{"compound": "Co1 Rh2 Se4", "space_group": "C2/m, #12", "method": "r2SCAN", "electrons per atom (filled shells, Co 3d)": 7.6, "band centre from the Fermi level (filled shells, Co 3d) [eV]": -2.90, "electrons per atom (filled shells, Rh 4d)": 8.0, "band centre from the Fermi level (filled shells, Rh 4d) [eV]": -2.98, "electrons per atom (filled shells, Se 4p)": 4.4, "band centre from the Fermi level (filled shells, Se 4p) [eV]": -4.02}
{"compound": "C2H5AgN2O5", "space_group": "P21, #4", "method": "r2SCAN+rVV10", "electrons per atom (filled shells, Ag 4d)": 9.9, "band centre from the valence band top (filled shells, Ag 4d) [eV]": -2.06, "electrons per atom (filled shells, C 2p)": 2.3, "band centre from the valence band top (filled shells, C 2p) [eV]": -6.45, "electrons per atom (filled shells, O 2p)": 4.6, "band centre from the valence band top (filled shells, O 2p) [eV]": -4.05}
{"compound": "Ag8Se", "space_group": "I4/mmm", "method": "r2SCAN", "electrons per atom (filled shells, Ag 4d)": 9.9, "band centre from the Fermi level (filled shells, Ag 4d) [eV]": -4.63, "electrons per atom (filled shells, Se 4p)": 4.8, "band centre from the Fermi level (filled shells, Se 4p) [eV]": -3.60}
{"compound": "C40H26K2O8", "space_group": "C2/c, #15", "method": "r2SCAN+rVV10", "electrons per atom (filled shells, O 2p)": 4.7, "band centre from the valence band top (filled shells, O 2p) [eV]": -3.45}
{"compound": "Mg6 Sr1 Y5", "space_group": "Immm, #71", "method": "r2SCAN", "electrons per atom (filled shells, Y 4d)": 2.5, "band centre from the Fermi level (filled shells, Y 4d) [eV]": -1.06}
{"compound": "Ga1 Sn5", "space_group": "Cmmm, #65", "method": "r2SCAN", "electrons per atom (filled shells, Ga 4s)": 1.5, "band centre from the Fermi level (filled shells, Ga 4s) [eV]": -5.24, "electrons per atom (filled shells, Ga 4p)": 1.8, "band centre from the Fermi level (filled shells, Ga 4p) [eV]": -4.13, "electrons per atom (filled shells, Sn 5s)": 1.6, "band centre from the Fermi level (filled shells, Sn 5s) [eV]": -6.50}
{"compound": "La1 N1 Ni2 P1", "space_group": "Cmcm, #63", "method": "r2SCAN", "electrons per atom (filled shells, P 3p)": 3.7, "band centre from the Fermi level (filled shells, P 3p) [eV]": -4.71, "electrons per atom (filled shells, N 2p)": 4.0, "band centre from the Fermi level (filled shells, N 2p) [eV]": -2.92}
{"compound": "Bi2 Fe1 Zr5", "space_group": "Pbam, #55", "method": "r2SCAN", "electrons per atom (filled shells, Bi 6p)": 3.7, "band centre from the Fermi level (filled shells, Bi 6p) [eV]": -3.65}
{"compound": "Bi1 Ca1 In6", "space_group": "Cmmm, #65", "method": "r2SCAN", "electrons per atom (filled shells, In 5s)": 1.4, "band centre from the Fermi level (filled shells, In 5s) [eV]": -4.73, "electrons per atom (filled shells, In 5p)": 1.8, "band centre from the Fermi level (filled shells, In 5p) [eV]": -3.12, "electrons per atom (filled shells, Bi 6s)": 1.7, "band centre from the Fermi level (filled shells, Bi 6s) [eV]": -10.81}
{"compound": "Be1 Cd1 Te2", "space_group": "P-4m2, #115", "method": "r2SCAN+rVV10", "electrons per atom (filled shells, Cd 4d)": 10, "band centre from the valence band top (filled shells, Cd 4d) [eV]": -8.58, "electrons per atom (filled shells, Te 5s)": 1.6, "band centre from the valence band top (filled shells, Te 5s) [eV]": -11.22, "electrons per atom (filled shells, Te 5p)": 4.6, "band centre from the valence band top (filled shells, Te 5p) [eV]": -2.57}
{"compound": "Al1 Co3 Fe5 Nb3", "space_group": "P3m1, #156", "method": "r2SCAN", "electrons per atom (filled shells, Al 3p)": 2.6, "band centre from the Fermi level (filled shells, Al 3p) [eV]": -3.60}
{"compound": "orthorhombic BiTaO4", "method": "r2SCAN", "electrons per atom (filled shells, Bi 6s)": 1.7, "band centre from the valence band top (filled shells, Bi 6s) [eV]": -7.94, "electrons per atom (filled shells, Bi 6p)": 1.3, "band centre from the valence band top (filled shells, Bi 6p) [eV]": -3.53, "electrons per atom (filled shells, Ta 5d)": 2.3, "band centre from the valence band top (filled shells, Ta 5d) [eV]": -3.68}
{"compound": "Ag1 Bi1 Cl6 Pb1", "space_group": "P-31c, #163", "method": "r2SCAN+rVV10", "electrons per atom (filled shells, Ag 4d)": 9.9, "band centre from the valence band top (filled shells, Ag 4d) [eV]": -1.60, "electrons per atom (filled shells, Pb 6s)": 2.0, "band centre from the valence band top (filled shells, Pb 6s) [eV]": -6.63, "electrons per atom (filled shells, Pb 6p)": 1.2, "electrons per atom (filled shells, Bi 6s)": 2.0}
{"compound": "Cs4Sb2O5", "space_group": "Cm", "method": "r2SCAN+rVV10", "electrons per atom (filled shells, Cs 5p)": 5.9, "band centre from the valence band top (filled shells, Cs 5p) [eV]": -7.64, "electrons per atom (filled shells, Sb 5s)": 1.3, "band centre from the valence band top (filled shells, Sb 5s) [eV]": -6.27, "electrons per atom (filled shells, Sb 5p)": 1.8, "band centre from the valence band top (filled shells, Sb 5p) [eV]": -2.83}
{"compound": "Cl5 Pr1 Rb2", "space_group": "Pnma, #62", "method": "r2SCAN+rVV10", "electrons per atom (filled shells, Rb 4p)": 6.0, "band centre from the valence band top (filled shells, Rb 4p) [eV]": -8.10, "electrons per atom (filled shells, Pr 5d)": 1.6, "electrons per atom (filled shells, Cl 3p)": 5.6, "band centre from the valence band top (filled shells, Cl 3p) [eV]": -0.96}
{"compound": "Bi1 H3 Pu3", "space_group": "Pm-3n, #223", "method": "r2SCAN", "electrons per atom (filled shells, Pu 6d)": 2.0, "electrons per atom (filled shells, Pu 5f)": 5.5, "band centre from the Fermi level (filled shells, Pu 5f) [eV]": -1.02, "electrons per atom (filled shells, Bi 6s)": 1.5, "band centre from the Fermi level (filled shells, Bi 6s) [eV]": -11.01, "electrons per atom (filled shells, Bi 6p)": 3.3}
{"compound": "Bi1 Fe1 O6 Pt1", "space_group": "P-31c, #163", "method": "r2SCAN+U", "electrons per atom (filled shells, Pt 5d)": 7.5, "band centre from the Fermi level (filled shells, Pt 5d) [eV]": -4.17, "electrons per atom (filled shells, O 2p)": 4.9, "band centre from the Fermi level (filled shells, O 2p) [eV]": -3.52}
{"compound": "Cs3 Hf1 Pu2 Te6", "space_group": "C2/m, #12", "method": "r2SCAN+rVV10", "electrons per atom (filled shells, Te 5s)": 1.7, "band centre from the Fermi level (filled shells, Te 5s) [eV]": -11.64, "electrons per atom (filled shells, Te 5p)": 4.7, "band centre from the Fermi level (filled shells, Te 5p) [eV]": -3.11}
{"compound": "C6H6KLiO7", "space_group": "P-1, #2", "method": "r2SCAN+rVV10", "electrons per atom (filled shells, O 2p)": 4.8, "band centre from the valence band top (filled shells, O 2p) [eV]": -2.98}
{"compound": "Ga3 Nb1 O14 Si2 Sr3", "space_group": "P321, #150", "method": "r2SCAN", "electrons per atom (filled shells, Si 3p)": 0.9, "band centre from the valence band top (filled shells, Si 3p) [eV]": -3.48, "electrons per atom (filled shells, O 2p)": 5.1, "band centre from the valence band top (filled shells, O 2p) [eV]": -1.87}
{"compound": "C15H12N4S", "space_group": "P-1, #2", "method": "r2SCAN+rVV10", "electrons per atom (filled shells, C 2p)": 2.7, "band centre from the valence band top (filled shells, C 2p) [eV]": -5.56, "electrons per atom (filled shells, H 1s)": 0.7, "band centre from the valence band top (filled shells, H 1s) [eV]": -6.32, "electrons per atom (filled shells, N 2p)": 3.3, "band centre from the valence band top (filled shells, N 2p) [eV]": -4.87}
{"compound": "Mo1 O6 Sr2 Ta1", "space_group": "Fm-3m, #225", "method": "r2SCAN+U", "electrons per atom (filled shells, Ta 5d)": 2.5, "band centre from the valence band top (filled shells, Ta 5d) [eV]": -5.83, "electrons per atom (filled shells, Mo 4d)": 4.1, "band centre from the valence band top (filled shells, Mo 4d) [eV]": -3.53, "electrons per atom (filled shells, O 2p)": 5.1, "band centre from the valence band top (filled shells, O 2p) [eV]": -4.41}
{"compound": "H2 Na3 O6 Pu1", "space_group": "Fdd2, #43", "method": "r2SCAN+U", "electrons per atom (filled shells, Pu 6d)": 1.7, "band centre from the valence band top (filled shells, Pu 6d) [eV]": -3.06, "electrons per atom (filled shells, Pu 5f)": 4.8, "band centre from the valence band top (filled shells, Pu 5f) [eV]": -1.56, "electrons per atom (filled shells, O 2p)": 4.7, "band centre from the valence band top (filled shells, O 2p) [eV]": -1.90}
{"compound": "Bi4 Nb1 Ti4", "space_group": "I4/m, #87", "method": "r2SCAN", "electrons per atom (filled shells, Bi 6p)": 3.6, "band centre from the Fermi level (filled shells, Bi 6p) [eV]": -2.70}
{"compound": "Au1 Co1 Pd6", "space_group": "P4/mmm, #123", "method": "r2SCAN", "electrons per atom (filled shells, Co 3d)": 7.5, "band centre from the Fermi level (filled shells, Co 3d) [eV]": -2.72, "electrons per atom (filled shells, Pd 4d)": 9.3, "band centre from the Fermi level (filled shells, Pd 4d) [eV]": -2.57, "electrons per atom (filled shells, Au 5d)": 9.7, "band centre from the Fermi level (filled shells, Au 5d) [eV]": -4.10}
{"compound": "NaLi3BaB6O12", "space_group": "R-3", "method": "r2SCAN", "electrons per atom (filled shells, Ba 5p)": 5.9, "band centre from the valence band top (filled shells, Ba 5p) [eV]": -10.48, "electrons per atom (filled shells, B 2p)": 1.1, "band centre from the valence band top (filled shells, B 2p) [eV]": -4.92, "electrons per atom (filled shells, O 2p)": 5.0, "band centre from the valence band top (filled shells, O 2p) [eV]": -2.72}
{"compound": "Hf6AuAs2", "space_group": "P-62m", "method": "r2SCAN", "electrons per atom (filled shells, As 4p)": 3.7, "band centre from the Fermi level (filled shells, As 4p) [eV]": -4.23}
{"compound": "Tl2NiHfO6", "space_group": "R3", "method": "r2SCAN+U", "electrons per atom (filled shells, Tl 6s)": 0.8, "band centre from the valence band top (filled shells, Tl 6s) [eV]": -5.46, "electrons per atom (filled shells, Tl 6p)": 0.7, "band centre from the valence band top (filled shells, Tl 6p) [eV]": -3.22, "electrons per atom (filled shells, Ni 3d)": 8.2, "band centre from the valence band top (filled shells, Ni 3d) [eV]": -2.25}
{"compound": "Cl4 K1 Li1 Pb1", "space_group": "P21/m, #11", "method": "r2SCAN+rVV10", "electrons per atom (filled shells, K 3p)": 6.0, "band centre from the valence band top (filled shells, K 3p) [eV]": -11.65, "electrons per atom (filled shells, Pb 6s)": 2.0, "band centre from the valence band top (filled shells, Pb 6s) [eV]": -5.80, "electrons per atom (filled shells, Pb 6p)": 1.2, "electrons per atom (filled shells, Cl 3p)": 5.6}
{"compound": "Ba1 Co1 F6 Li1", "space_group": "P21/c, #14", "method": "r2SCAN+U", "electrons per atom (filled shells, Ba 5p)": 6.0, "band centre from the valence band top (filled shells, Ba 5p) [eV]": -8.89, "electrons per atom (filled shells, Co 3d)": 6.6, "band centre from the valence band top (filled shells, Co 3d) [eV]": -4.12, "electrons per atom (filled shells, F 2p)": 5.7, "band centre from the valence band top (filled shells, F 2p) [eV]": -1.90}
{"compound": "B1 Be4", "space_group": "P4/nmm, #129", "method": "r2SCAN", "electrons per atom (filled shells, B 2p)": 2.7, "band centre from the Fermi level (filled shells, B 2p) [eV]": -4.16}
{"compound": "Co1 Ga4 La1", "space_group": "Cmcm, #63", "method": "r2SCAN", "electrons per atom (filled shells, Ga 4s)": 1.1, "band centre from the Fermi level (filled shells, Ga 4s) [eV]": -6.18, "electrons per atom (filled shells, Ga 4p)": 2.0, "band centre from the Fermi level (filled shells, Ga 4p) [eV]": -3.29}